DFT results

the gas-phase silylation MoOCl4 + SiHCl3 → MoO(SiCl3)Cl3 + HCl | r2SCAN-D4//ωB97X-D3(BJ) (ωB97X-V for some structures) (remark: not checked against measurements) | Δ‡H at 298 K (singlet PES, referenced to separated reactants): 127.3 kJ/mol
non-crystalline Si₃N₄, one Kr atom, at one cell's bottleneck, in a ring of 6 Si and 6 N atoms, centred 1.71 Å from the nearest atom of the undisturbed glass, closest contact Kr to N 2.45 Å | PBE0-D3(BJ) on r2SCAN+rVV10 geometries (remark: not checked against measurements; a learned potential made the glass; bonds of the glass change) | permeation energy barrier ΔE_perm (top of the easiest pathway through the glass, with the free gas as zero): 8.26 eV | energy barrier for diffusion along the easiest path through the glass (highest point minus lowest-energy site): 6.86 eV
tetragonal Hf₀.₅Zr₀.₅O₂ in P42/nmc with Al at 12.5% and Ti at 6.25% of the cation sites and O vacancies at 3.12% of the O sites for charge neutrality, stress-free, one quasi-random Hf13Zr13Al4Ti2O62 cell | r2SCAN+rVV10 (remark: not checked against measurements; the tetragonal cell is distorted, and is tetragonal only on average) | average ion-clamped dielectric constant ε∞: 4.70
BN (F-43m), vacancy of B next to a vacancy of N, charge +1, spin 1/2, about Cs symmetry, nucleus: N with 3 B at 1.52 Å, with the most spin | r2SCAN on HSE06 geometries (remark: in a test radical the isotropic part was over 25% off the all-electron value) | isotropic hyperfine parameter A_iso of ¹⁴N: 66.7 MHz | nitrogen-14 anisotropic hyperfine parameter (A∥ − a)/2: 31.7 MHz
a-In-Ga-O (cation ratio In:Ga = 1:5), Ga atom (neighbours O at 1.82, 1.86, 1.99 and 2.03 Å; nearest metal Ga at 2.81 Å; 1.82 Å from the defect) at an O vacancy (charge +1; the missing O was bonded to 3 Ga; nearest metals Ga at 1.6 Å, Ga at 1.8 Å, Ga at 2.1 Å, Ga at 3.2 Å and Ga at 3.9 Å) | r2SCAN (remark: not checked against measurements; a learned potential made the glass; this method's Ga and In couplings were 30 to 70% too small in two measured radicals; the isotropic part lacks core polarization; this form is never the stable one in HSE06) | isotropic ⁶⁹Ga hyperfine interaction A_iso: 634 MHz | principal hyperfine parameter Aii(⁶⁹Ga), smallest by absolute value: 596 MHz | intermediate-magnitude principal component of the gallium-69 hyperfine interaction: 597 MHz | ⁶⁹Ga hyperfine tensor eigenvalue of greatest magnitude: 709 MHz
bare Mo(110), ordered monolayer of the thiol C12H23F3S (R-SH → RS* + ½ H2, R = 12,12,12-trifluorododecyl), 4.77 molecules per nm², 1 per cell | r2SCAN+rVV10 on rev-vdW-DF2 geometries (remark: not checked against measurements) | monolayer formation energy per molecule from the uncoated substrate and the vapor (negative values favorable): -3.67 eV | work function of the unfunctionalized surface: 4.76 eV
Ir (Fm3̄m), [010] step on the (100) surface, unreconstructed, one layer high | PBEsol (remark: the same calculation in r2SCAN+rVV10 missed its lab check) | isolated-step energy per unit length (extrapolated from terrace widths of 5.8 to 13.4 Å): 136.1 meV/Å
Ru(0001), with a quarter layer of O in hcp hollows (2×2), C atom (bonded to 3 H and Si; C-Si 1.86 Å; one of 4 alike) of intact adsorbed SiMe3(NHSiMe3), coverage 0.99 per nm² | r2SCAN on r2SCAN+rVV10 geometries | ground-state QTAIM charge of C: -0.69 e | highest minus lowest initial-state C 1s core-level shift (CLS) among like atoms: 0.25 eV
RuAl (Pm3̄m), unsupported nanowire of diameter 0.58 nm with its axis along [100], made, 6 atoms per repeat, as Al3Ru3 | r2SCAN (remark: magnetic here, unlike the bulk, perhaps spuriously) | N(EF): 0.658 states/(eV atom)
pristine α-Al₂O₃(11̄02), surface Al atom (bonded to 6 O; 1.7 Å below the surface's top heavy atom; one of 10 alike) | r2SCAN ΔSCF on r2SCAN+rVV10 geometries (remark: its calibration, in a metal, may not carry over) | Al 2p3/2 CEBE (vs. vacuum, calibrated to one measured line): 79.37 eV
F-doped silicon oxide (SiOF) with 7 at.% F (amorphous Si₃₆F₈O₆₈ model), reaction Si-F + H2 → Si-H + HF of one molecule with one Si-F bond, lowest found in a search over such bonds | rev-vdW-DF2 on r2SCAN+rVV10 geometries (remark: barely checked against measurements; the glass is a bond-switching model; probably about 0.2 eV too low, to judge by coupled cluster on molecules) | transition-state energy relative to the gas-phase molecule and pristine glass: 2.35 eV
ScRe₂ (P6₃/mmc), r2SCAN structure | PBEsol + Boltzmann transport with a constant mean free path (remark: the same calculation in r2SCAN missed its lab check; the mean Hall coefficient's sign depends on the scattering that is assumed) | low-field Hall coefficient R0 for H ∥ a at T = 295 K: -1.40 ×10⁻¹⁰ m³/C | low-field ordinary RH (295 K, H ∥ c): 0.857 ×10⁻¹⁰ m³/C | ordinary RH at 295 K (low-field limit, directional average, negative if electron-like): -0.649 ×10⁻¹⁰ m³/C
interstitial S inside the layer in free-standing monolayer WS2 (2H) under 2% biaxial compression | dielectric-dependent range-separated hybrid r2SCAN (remark: a further charge may be stable; a charge is only barely stable) | most stable charge state for EF at midgap: 0.00 e | stable charge state, max.: 2 e | lower end of the range of stable charges: -1 e
Cu₂O(100) with 5.6 bridging OH/nm² (model of native copper oxide), reaction O-H* + MoCl5 → O-MoCl4* + HCl at a full inhibitor layer of butanethiol (bound by BuSH + OH* → C4H9S* + H2O; 5.6 per nm²), less one molecule per cell,, 1.43 nm² cell | r2SCAN+rVV10 | H–Cl distance of the forming or breaking bond in the activated complex: 1.35 Å | Mo–O distance of the forming or breaking bond in the activated complex: 1.97 Å | O–H distance of the forming or breaking bond in the activated complex: 1.75 Å | Mo–Cl distance of the forming or breaking bond in the activated complex: 2.56 Å
[WO₂(C₂H₄O₂)(OH)₂(H₂O)](aq) + C₂H₄O₂(aq) = [WO₂(C₂H₄O₂)₂(OH)₂](aq) + H₂O, ligand, in any protonation state: acetate | ωB97M-V/C-PCM//B3LYP-D4 with no outer waters (remark: not checked against measurements, and ωB97M-V/SMD's mean absolute error on binding constants is 8.1 log units) | log K at 25 °C: -1.9
Al–Cl bond cleavage in Al(N(CH₃)₂)2Cl* to give Al(N(CH₃)₂)2* and Cl* on the Al-terminated (110) surface of Al₃Ti | r2SCAN+rVV10//rev-vdW-DF2 (remark: the same calculation in rev-vdW-DF2 missed its lab check) | intrinsic activation energy of the surface step, from the adsorbed reactant: 0.48 eV | transition-state energy relative to the gas-phase reactant: -2.52 eV